With EAM (force field), we obtain for ZrTiTa2W2 in Pmma (1 + 1 superlattice) a V/N of 18.9 A^3/atom.